Calculated properties

Q: What does DFT (r2SCAN) give for an O atom (bonded to 3 In and 1 Zn; 2.54 Å from the defect) at interstitial H (charge -1; as H on metal; nearest metals Zn at 1.8 Å, In at 1.9 Å, Zn at 2.4 Å, In at 3.3 Å and Zn at 3.4 Å) in In-Ga-Zn oxide (amorphous, 2:1:2 metal atomic ratio) (remark: not checked against measurements; a learned potential made the glass; usually not the lowest form at this charge; without the cell's charged background, about 0.2 eV higher per unit of positive charge; with the core hole its sign may differ)?
A: The initial-state oxygen 1s core-electron binding energy minus its mean value in the film without defects is -0.39 eV and the initial-state ΔBE(O 1s) vs. the same atom without the defect is -0.24 eV.

Q: What does DFT (r2SCAN) give for an O atom (of a hydroxyl; neighbours In at 2.20 Å (which has 5 O), In at 2.27 Å (6 O), In at 2.42 Å (6 O); H at 0.970 Å; 0.97 Å from the defect) at interstitial H (charge +1; as a hydroxyl; nearest metals In at 2.6 Å, In at 2.7 Å, In at 2.7 Å, Zn at 2.8 Å and Ga at 3.2 Å) in In-Ga-Zn oxide (amorphous, 2:1:1 metal atomic ratio) (remark: not checked against measurements; a learned potential made the glass; without the cell's charged background, about 0.2 eV higher per unit of positive charge; with the core hole its sign may differ)?
A: The initial-state oxygen 1s core-electron binding energy minus its mean value in the film without defects is 1.48 eV and the initial-state ΔBE(O 1s) vs. the same atom without the defect is 1.83 eV.

Q: What does DFT (r2SCAN) give for an O atom (bonded to 2 In and 1 Ga; 3.35 Å from the defect) at interstitial H (charge +1; as a hydroxyl; nearest metals Ga at 2.3 Å, Zn at 2.4 Å, Zn at 2.5 Å, Ga at 2.6 Å and Zn at 3.2 Å) in amorphous InGaZnO4 (cooled at 3 K/ps) (remark: not checked against measurements; a learned potential made the glass; without the cell's charged background, about 0.2 eV higher per unit of positive charge; with the core hole its sign may differ)?
A: The initial-state oxygen 1s core-electron binding energy minus its mean value in the film without defects is 0.22 eV and the initial-state ΔBE(O 1s) vs. the same atom without the defect is -0.02 eV.

Task: estimate the DFT (r2SCAN) result for an O atom (bonded to 3 In and 1 Zn; 3.04 Å from the defect) at an O vacancy (charge 0; the missing O was bonded to 2 In and 1 Zn; nearest metals In at 1.7 Å, Zn at 1.8 Å, In at 1.9 Å, In at 3.3 Å and Zn at 3.3 Å) in amorphous In-Ga-Zn oxide (In:Ga:Zn = 3:1:1) (remark: not checked against measurements; a learned potential made the glass; it may ionize in a larger cell; includes a lasting rearrangement of the glass; with the core hole its sign may differ).
Answer: initial-state oxygen 1s core-electron binding energy minus its mean value in the film without defects 0.31 eV and initial-state ΔBE(O 1s) vs. the same atom without the defect 0.18 eV

Q: What does DFT (r2SCAN) give for an O atom (bonded to 2 In and 1 Zn; 1.73 Å from the defect) at interstitial H (charge +1; as a hydroxyl; nearest metals Zn at 2.4 Å, In at 2.7 Å, In at 2.7 Å, Zn at 2.8 Å and In at 2.9 Å) in amorphous indium zinc oxide with an atomic In:Zn ratio of 2:1 (remark: not checked against measurements; a learned potential made the glass; includes a lasting rearrangement of the glass; without the cell's charged background, about 0.2 eV higher per unit of positive charge; with the core hole its sign may differ)?
A: The initial-state oxygen 1s core-electron binding energy minus its mean value in the film without defects is -0.17 eV and the initial-state ΔBE(O 1s) vs. the same atom without the defect is 0.18 eV.

Q: What does DFT (r2SCAN) give for an O atom (neighbours Ga at 1.95 Å (which has 3 O), In at 2.23 Å (6 O), In at 2.23 Å (6 O), In at 2.37 Å (6 O); 2.6 Å from the defect) at an O vacancy (charge 0; the missing O was bonded to 1 In and 2 Ga; nearest metals Ga at 1.7 Å, Ga at 1.7 Å, In at 2.5 Å, In at 2.9 Å and Ga at 3.2 Å) in amorphous In-Ga oxide (In:Ga = 1:1) (remark: not checked against measurements; a learned potential made the glass; with the core hole its sign may differ)?
A: The initial-state oxygen 1s core-electron binding energy minus its mean value in the film without defects is 0.11 eV and the initial-state ΔBE(O 1s) vs. the same atom without the defect is 0.69 eV.

Q: What does DFT (r2SCAN) give for an O atom (bonded to 4 In; 3.42 Å from the defect) at interstitial H (charge -1; as H on metal; nearest metals In at 1.8 Å, In at 2.0 Å, Ga at 3.2 Å, In at 3.3 Å and Zn at 3.5 Å) in In-Ga-Zn oxide (amorphous, 10:1:1 metal atomic ratio) (remark: not checked against measurements; a learned potential made the glass; usually not the lowest form at this charge; without the cell's charged background, about 0.2 eV higher per unit of positive charge; with the core hole its sign may differ)?
A: The initial-state oxygen 1s core-electron binding energy minus its mean value in the film without defects is 0.01 eV and the initial-state ΔBE(O 1s) vs. the same atom without the defect is -0.11 eV.

Task: estimate the DFT (r2SCAN) result for an O atom (bonded to 3 Ga; 3.09 Å from the defect) (the higher in shift of 2 such) at an O vacancy (charge +2; the missing O was bonded to 3 Ga; nearest metals Ga at 2.6 Å, Ga at 2.8 Å, Ga at 2.8 Å, Ga at 3.0 Å and Ga at 3.2 Å) in Ga2O3 with an amorphous structure (remark: not checked against measurements; a learned potential made the glass; without the cell's charged background, about 0.2 eV higher per unit of positive charge; with the core hole its sign may differ).
Answer: initial-state oxygen 1s core-electron binding energy minus its mean value in the film without defects 0.89 eV and initial-state ΔBE(O 1s) vs. the same atom without the defect 0.34 eV

Task: estimate the DFT (r2SCAN) result for an O atom (bonded to 3 In and 1 Ga; 3.38 Å from the defect) at an O vacancy holding one H (charge -1; as H on metal; the missing O was bonded to 2 In, 1 Ga and 1 Zn; nearest metals Zn at 1.9 Å, Ga at 2.0 Å, In at 2.1 Å, In at 2.4 Å and Ga at 3.4 Å) in amorphous In-Ga-Zn oxide (In:Ga:Zn = 3:1:2) (remark: not checked against measurements; a learned potential made the glass; it may ionize in a larger cell; metals trap two of the electrons, and in HSE06 such forms are almost never as stable as charge +1; without the cell's charged background, about 0.2 eV higher per unit of positive charge; with the core hole its sign may differ).
Answer: initial-state oxygen 1s core-electron binding energy minus its mean value in the film without defects 0.27 eV and initial-state ΔBE(O 1s) vs. the same atom without the defect 0.08 eV

Task: estimate the DFT (r2SCAN) result for an O atom (neighbours Zn at 1.93 Å (which has 4 O), Zn at 1.94 Å (4 O), Zn at 1.94 Å (4 O), In at 2.16 Å (6 O)) in In-Ga-Zn oxide (amorphous, 1:1:4 metal atomic ratio) (sample 2, generated by quenching, no defect introduced) (remark: not checked against measurements; a learned potential made the glass).
Answer: initial-state oxygen 1s core-electron binding energy minus its mean value in the film without defects -0.11 eV

Q: What does DFT (r2SCAN) give for an O atom (bonded to 3 In; 3.55 Å from the defect) at interstitial H (charge +1; as a hydroxyl; nearest metals In at 2.7 Å, In at 2.7 Å, In at 2.8 Å, In at 3.1 Å and In at 3.3 Å) in In2O3 with an amorphous structure (remark: not checked against measurements; a learned potential made the glass; includes a lasting rearrangement of the glass; without the cell's charged background, about 0.2 eV higher per unit of positive charge; with the core hole its sign may differ)?
A: The initial-state oxygen 1s core-electron binding energy minus its mean value in the film without defects is -0.41 eV and the initial-state ΔBE(O 1s) vs. the same atom without the defect is -0.01 eV.

Q: What does DFT (r2SCAN) give for an O atom (bonded to 2 In and 2 Zn; 2.96 Å from the defect) at an O vacancy holding one H (charge -1; as H on metal; the missing O was bonded to 1 In and 2 Zn; nearest metals Zn at 1.9 Å, Zn at 2.3 Å, Zn at 2.9 Å, In at 2.9 Å and Zn at 3.3 Å) in amorphous In-Ga-Zn oxide (In:Ga:Zn = 1:1:2) (remark: not checked against measurements; a learned potential made the glass; it may ionize in a larger cell; metals trap two of the electrons, and in HSE06 such forms are almost never as stable as charge +1; includes a lasting rearrangement of the glass; without the cell's charged background, about 0.2 eV higher per unit of positive charge; with the core hole its sign may differ)?
A: The initial-state oxygen 1s core-electron binding energy minus its mean value in the film without defects is -0.04 eV and the initial-state ΔBE(O 1s) vs. the same atom without the defect is 0.12 eV.